Simulation summary

compound, space group, case, method, energy relative to the rutile structure [meV/atom]
gamma-MgH₂, Pbcn, started as Pbcn, RPA@r2SCAN, 0.25